DFT results

Calculations on MoCr3W2 [Amm2] with rev-vdW-DF2 (remark: doubtful: it includes the strain energy of another functional's geometry) yield a formation energy referenced to the I4/mmm phases of WCr2 and WMo2 of 35.94 meV per atom.